Computed values

When a neutral sulfur vacancy defect (Vac_{S}) (next to 3 W) in WMoS4 in P-6m2 (24-atom supercell, elemental reference states) is calculated with PBEsol (remark: doubtful: it includes the strain energy of another functional's geometry), the E_form is 3.27 eV.
We ran r2SCAN on a neutral copper interstitial (Cu_{i}) in Si3Ge in P-4m2 (32-atom supercell, Si-rich conditions) and found that its E_form is 1.85 eV.
When a neutral O vacancy (next to 1 Nb and 1 Sn) in Ba2NbSnO6 in P4/mmm (30-atom cell, from the pure elements) is calculated with MACE-MPA-0 (machine-learned potential), the E_form is 4.61 eV.
We ran r²SCAN+D3(BJ)-ATM on a neutral hafnium vacancy defect (Vac_{Hf}) in ferroelectric orthorhombic hafnium(IV) oxide (24-atom supercell, O-rich conditions) (remark: doubtful: it includes the strain energy of another functional's geometry) and found that its E_form is 5.69 eV.